- AsSc5Te5 (C2/m), Lu replacing Sc (site 3 of 3), site fraction 1/20: WC mean density of states in a window of roughly ±0.4 eV centred on EF 0.397 states/eV per atom
- LiNbO3-type MgO3Ti (R3c): PBEsol arithmetic mean of the Voigt and Reuss shear moduli 84.06 GPa, isotropic Young's modulus in the Voigt–Reuss–Hill (VRH) scheme 216.7 GPa, second-order elastic constant C11 318.6 GPa, second-order elastic constant C12 128.3 GPa
- Fe3MnNi4 (I4/mmm): PET-OMat-S (machine-learned potential) Debye characteristic temperature from elastic data 446.0 K
- HfW2TiSi4 (Pm), Sb substituting for Si (site 1 of 4), 1 in 16: r2SCAN+SOC (remark: doubtful: it includes the strain energy of another functional's geometry) substitution energy E_sub 2.5 eV
- pyrochlore Lu2Zr2O7 (Fd-3m): OFR2 electron effective mass 0.56 mₑ
- Si4Sn (C2/c), As replacing Si (site 2 of 4), site fraction 1/24: r2SCAN (remark: doubtful) substitution energy E_sub 0.2 eV
- Cu3Ge (311) surface (Pm-3m), film 6.6 angstroms in thickness: GAM mean density of states in a window of roughly ±0.2 eV centred on EF 0.337 states/eV per atom
- CuMgP (110) surface (F-43m), film 10.2 angstroms in thickness: LDA IP 4.1 eV
- GaPd2SrZn (I-4m2), neutral vacant Pd site, 25 atoms/cell: WC mean density of states in a window of roughly ±0.4 eV centred on EF 0.453 states/eV per atom
- BaIrP2Rh (100) surface (I-4m2), film 5.9 angstroms in thickness: HISS (remark: doubtful: the cells may differ in a second way, such as a distortion that only some of them made, so their differences needn't come from the stated change) vacuum work function 4.2 eV
- BaCaZnSe3 (Cmcm), Sr substituting for Ba, 1 in 6: PBEsol substitution energy E_sub 0.3 eV
- Cl2O2Pb2Zn (C2/m), 2D sheet, 1 monolayer: r2SCAN+rVV10 electron affinity 2.3 eV